Computed values

| formula | symmetry | method | bulk modulus K [GPa] |
|---|---|---|---|
| CaMg$_3$Ga$_4$ | P4/mmm | r2SCAN | 50 |
| C$_{20}$H$_{40}$CoN$_4$O$_{12}$ | P$\bar{1}$ | r2SCAN+rVV10 | 13 |
| TaIrAl | P$\bar{6}$2m | r2SCAN | 235 |
| GaPOSe$_3$ | P1 | r2SCAN | 24 |
| Ca$_4$Zn$_3$Ge | R$\bar{3}$m | r2SCAN | 40 |
| LaCuZnP$_2$ | P3m1 | r2SCAN | 90 |
| Ba8Sr2Ag | C2/m | r2SCAN | 10 |
| VMnP | P-62m | r2SCAN | 162 |